Simulation summary

Formula	Symmetry	Method	Result
Al5As2PSe3	Pmm2, orthorhombic	r2SCAN	√⟨u²⟩ per Cartesian component for Al at 0 K 0.052 Å; √⟨u²⟩ per Cartesian component for As at 0 K 0.041 Å; √⟨u²⟩ per Cartesian component for P at 0 K 0.049 Å; √⟨u²⟩ per Cartesian component for Se at 0 K 0.045 Å
Cd2ZnTe3	Cc	r²SCAN+rVV10	√⟨u²⟩ per Cartesian component for Cd at 0 K 0.048 Å; √⟨u²⟩ per Cartesian component for Zn at 0 K 0.051 Å; √⟨u²⟩ per Cartesian component for Te at 0 K 0.042 Å
AgBS2	P21	r2SCAN	√⟨u²⟩ per Cartesian component for Ag at 0 K 0.057 Å; √⟨u²⟩ per Cartesian component for B at 0 K 0.063 Å; √⟨u²⟩ per Cartesian component for S at 0 K 0.058 Å
SrPd(SeO3)2	C2/c, monoclinic	r2SCAN	√⟨u²⟩ per Cartesian component for Sr at 0 K 0.044 Å; √⟨u²⟩ per Cartesian component for Pd at 0 K 0.037 Å; √⟨u²⟩ per Cartesian component for Se at 0 K 0.041 Å; √⟨u²⟩ per Cartesian component for O at 0 K 0.064 Å
Mn2VO3(PO4)	Cm, monoclinic	r²SCAN+U	√⟨u²⟩ per Cartesian component for Mn at 0 K 0.045 Å; √⟨u²⟩ per Cartesian component for V at 0 K 0.039 Å; √⟨u²⟩ per Cartesian component for P at 0 K 0.041 Å; √⟨u²⟩ per Cartesian component for O at 0 K 0.061 Å
monoclinic dicopper tin trisulfide	-	r2SCAN	√⟨u²⟩ per Cartesian component for Cu at 0 K 0.054 Å; √⟨u²⟩ per Cartesian component for Sn at 0 K 0.039 Å; √⟨u²⟩ per Cartesian component for S at 0 K 0.051 Å
rubidium hexafluorotitanate	P63mc, hexagonal	r2SCAN	√⟨u²⟩ per Cartesian component for Rb at 0 K 0.053 Å; √⟨u²⟩ per Cartesian component for Ti at 0 K 0.047 Å; √⟨u²⟩ per Cartesian component for F at 0 K 0.075 Å
In5GaS8	I-4, tetragonal	r2SCAN	√⟨u²⟩ per Cartesian component for In at 0 K 0.045 Å; √⟨u²⟩ per Cartesian component for Ga at 0 K 0.048 Å; √⟨u²⟩ per Cartesian component for S at 0 K 0.058 Å
ZrVSi2O7	C2, monoclinic	r²SCAN+U	√⟨u²⟩ per Cartesian component for Zr at 0 K 0.033 Å; √⟨u²⟩ per Cartesian component for V at 0 K 0.041 Å; √⟨u²⟩ per Cartesian component for Si at 0 K 0.040 Å; √⟨u²⟩ per Cartesian component for O at 0 K 0.057 Å
Ag4CdGe2S7	Cc, monoclinic	r2SCAN	√⟨u²⟩ per Cartesian component for Ag at 0 K 0.059 Å; √⟨u²⟩ per Cartesian component for Cd at 0 K 0.049 Å; √⟨u²⟩ per Cartesian component for Ge at 0 K 0.043 Å; √⟨u²⟩ per Cartesian component for S at 0 K 0.055 Å
NaScP2S6	Fdd2, orthorhombic	r2SCAN	√⟨u²⟩ per Cartesian component for Na at 0 K 0.081 Å; √⟨u²⟩ per Cartesian component for Sc at 0 K 0.051 Å; √⟨u²⟩ per Cartesian component for P at 0 K 0.050 Å; √⟨u²⟩ per Cartesian component for S at 0 K 0.060 Å
Ag2CdSiTeS3	Cm	r2SCAN	√⟨u²⟩ per Cartesian component for Ag at 0 K 0.056 Å; √⟨u²⟩ per Cartesian component for Cd at 0 K 0.049 Å; √⟨u²⟩ per Cartesian component for Si at 0 K 0.050 Å; √⟨u²⟩ per Cartesian component for Te at 0 K 0.042 Å; √⟨u²⟩ per Cartesian component for S at 0 K 0.055 Å
Ag2CdSnSeS3	Cm, monoclinic	r²SCAN+rVV10	√⟨u²⟩ per Cartesian component for Ag at 0 K 0.061 Å; √⟨u²⟩ per Cartesian component for Cd at 0 K 0.050 Å; √⟨u²⟩ per Cartesian component for Sn at 0 K 0.041 Å; √⟨u²⟩ per Cartesian component for Se at 0 K 0.050 Å; √⟨u²⟩ per Cartesian component for S at 0 K 0.057 Å
Mg3Ga2Se6	R3, rhombohedral	r²SCAN+rVV10	√⟨u²⟩ per Cartesian component for Mg at 0 K 0.061 Å; √⟨u²⟩ per Cartesian component for Ga at 0 K 0.046 Å; √⟨u²⟩ per Cartesian component for Se at 0 K 0.046 Å
AgBiMo2O8	I-4, tetragonal	r2SCAN	√⟨u²⟩ per Cartesian component for Ag at 0 K 0.045 Å; √⟨u²⟩ per Cartesian component for Bi at 0 K 0.036 Å; √⟨u²⟩ per Cartesian component for Mo at 0 K 0.037 Å; √⟨u²⟩ per Cartesian component for O at 0 K 0.064 Å
Mg2InMoO6	P1, triclinic	r²SCAN+U	√⟨u²⟩ per Cartesian component for Mg at 0 K 0.050 Å; √⟨u²⟩ per Cartesian component for In at 0 K 0.033 Å; √⟨u²⟩ per Cartesian component for Mo at 0 K 0.031 Å; √⟨u²⟩ per Cartesian component for O at 0 K 0.054 Å
BaAg2GeSe3S	P1, triclinic	r²SCAN+rVV10	√⟨u²⟩ per Cartesian component for Ag at 0 K 0.055 Å; √⟨u²⟩ per Cartesian component for Ba at 0 K 0.043 Å; √⟨u²⟩ per Cartesian component for Ge at 0 K 0.042 Å; √⟨u²⟩ per Cartesian component for Se at 0 K 0.046 Å; √⟨u²⟩ per Cartesian component for S at 0 K 0.056 Å
CaVF6	P-1, triclinic	r²SCAN+U	√⟨u²⟩ per Cartesian component for Ca at 0 K 0.054 Å; √⟨u²⟩ per Cartesian component for V at 0 K 0.045 Å; √⟨u²⟩ per Cartesian component for F at 0 K 0.075 Å
CdInAsS	R3m, rhombohedral	r²SCAN+rVV10	√⟨u²⟩ per Cartesian component for Cd at 0 K 0.047 Å; √⟨u²⟩ per Cartesian component for In at 0 K 0.043 Å; √⟨u²⟩ per Cartesian component for As at 0 K 0.044 Å; √⟨u²⟩ per Cartesian component for S at 0 K 0.054 Å
CaSc2VO6	P1	r²SCAN+U	√⟨u²⟩ per Cartesian component for Ca at 0 K 0.048 Å; √⟨u²⟩ per Cartesian component for Sc at 0 K 0.041 Å; √⟨u²⟩ per Cartesian component for V at 0 K 0.038 Å; √⟨u²⟩ per Cartesian component for O at 0 K 0.055 Å
ReNCl4	I4	r²SCAN+rVV10	√⟨u²⟩ per Cartesian component for Re at 0 K 0.035 Å; √⟨u²⟩ per Cartesian component for N at 0 K 0.063 Å; √⟨u²⟩ per Cartesian component for Cl at 0 K 0.062 Å
Y2P4O13	C2221, orthorhombic	r2SCAN	√⟨u²⟩ per Cartesian component for Y at 0 K 0.036 Å; √⟨u²⟩ per Cartesian component for P at 0 K 0.041 Å; √⟨u²⟩ per Cartesian component for O at 0 K 0.062 Å
Mg2CdZn2S5	I-4m2, tetragonal	r2SCAN	√⟨u²⟩ per Cartesian component for Mg at 0 K 0.059 Å; √⟨u²⟩ per Cartesian component for Cd at 0 K 0.046 Å; √⟨u²⟩ per Cartesian component for Zn at 0 K 0.048 Å; √⟨u²⟩ per Cartesian component for S at 0 K 0.052 Å
MgHgTe2	P-4m2, tetragonal	r²SCAN+rVV10	√⟨u²⟩ per Cartesian component for Mg at 0 K 0.065 Å; √⟨u²⟩ per Cartesian component for Hg at 0 K 0.048 Å; √⟨u²⟩ per Cartesian component for Te at 0 K 0.044 Å